Computed values

[r2SCAN+rVV10 shifted to the HSE06 gap] EuCs4Br6 in R-3c: RI at 589 nm (polarization ⊥ c) = 1.66, RI at 589 nm (along c) = 1.67
[r2SCAN+rVV10 shifted to the HSE06 gap] Ba3AsOCl in P21/m: principal refractive index at 589 nm (axis inclined 32° to c) = 2.40, refractive index at 589 nm in a direction 41° from the a axis = 2.58, b-axis refractive index at 589 nm = 2.89
[r2SCAN+U shifted to the HSE06 gap] Fe2TiO5 in Cmc21: refractive index n along [100] at λ = 589 nm = 2.30, b-axis refractive index at 589 nm = 2.36, RI at 589 nm (along c) = 2.27; vs experiment: Fe2TiO5 (pseudobrookite, Cmcm): refractive index 2.39 (at 589 nm)
[r2SCAN+rVV10 shifted to the HSE06 gap] HgH2SCl2 in Cmc2_1: refractive index n along [100] at λ = 589 nm = 2.03, b-axis refractive index at 589 nm = 2.01, RI at 589 nm (along c) = 2.16
[r2SCAN+rVV10 shifted to the HSE06 gap] C10H4Cl6N2 in C2/c: refractive index at 589 nm in a direction 27° from the a axis = 1.70, b-axis refractive index at 589 nm = 1.91, principal refractive index at 589 nm (axis inclined 48° to c) = 2.05
[r2SCAN shifted to the HSE06 gap+SOC] Ba3Sc2O5I2 in I4/mmm: RI at 589 nm (polarization ⊥ c) = 2.06, RI at 589 nm (along c) = 2.08
[r2SCAN shifted to the HSE06 gap] CuY3SiSe7 in P6_3: RI at 589 nm (polarization ⊥ c) = 3.01, RI at 589 nm (along c) = 2.91
[r2SCAN shifted to the HSE06 gap] CsTaMoO6 in Imma: refractive index n along [100] at λ = 589 nm = 2.43, b-axis refractive index at 589 nm = 2.37, RI at 589 nm (along c) = 2.41
[r2SCAN shifted to the HSE06 gap] W2RuSe4 in P-1: principal refractive index at 589 nm (axis nearly normal to the ab plane) = 3.30, refractive index at 589 nm in a direction 25° from the a axis = 3.88, index of refraction at 589 nm along a principal axis tilted 30° from b = 4.72
[r2SCAN+rVV10 shifted to the HSE06 gap] C6H6N4 in P2_1/c: principal refractive index at 589 nm (axis inclined 21° to c) = 1.52, b-axis refractive index at 589 nm = 1.94, refractive index at 589 nm in a direction 42° from the a axis = 2.00
[r2SCAN shifted to the HSE06 gap] rubidium pentafluoroaluminate in P4/mmm: RI at 589 nm (polarization ⊥ c) = 1.37, RI at 589 nm (along c) = 1.38
[r2SCAN shifted to the HSE06 gap+SOC] InTl2At3 in Immm: refractive index n along [100] at λ = 589 nm = 3.73, b-axis refractive index at 589 nm = 3.92, RI at 589 nm (along c) = 3.70
[r2SCAN+U shifted to the HSE06 gap] UGaCsBr6 in P-31c: RI at 589 nm (polarization ⊥ c) = 1.85, RI at 589 nm (along c) = 1.77
[r2SCAN+rVV10 shifted to the HSE06 gap] InScMnSe3 in Cmcm: refractive index n along [100] at λ = 589 nm = 3.66, b-axis refractive index at 589 nm = 3.85, RI at 589 nm (along c) = 3.80
[r2SCAN+U shifted to the HSE06 gap] FeY2LiO6 in R-3: RI at 589 nm (polarization ⊥ c) = 2.74, RI at 589 nm (along c) = 2.76
[r2SCAN+rVV10 shifted to the HSE06 gap] C18H16S2 in P-1: refractive index at 589 nm in a direction 27° from the a axis = 1.66, index of refraction at 589 nm along a principal axis tilted 22° from b = 2.32, principal refractive index at 589 nm (axis inclined 14° to c) = 2.91